We ran PBEsol on a nanosheet of Ge4 S1 Se4 Te3 (remark: doubtful: it includes the strain energy of another functional's geometry) and found that its mixing enthalpy ΔH_mix with respect to GeSSe and GeTeSe in the same 2D structure is 5.019 meV atom⁻¹.